DFT-r2SCAN predicts that Ca2IrZn3Ga4 (P-4m2) has a Zn–Ga nearest-neighbor distance of 2.47 angstrom, an Ir–Ga nearest-neighbor distance of 2.50 angstrom and a Ca–Zn nearest-neighbor distance of 3.18 angstrom. DFT-r2SCAN predicts that ScRhCuSi2 (I-4m2) has a density of states at the Fermi level of 0.60 per eV per atom.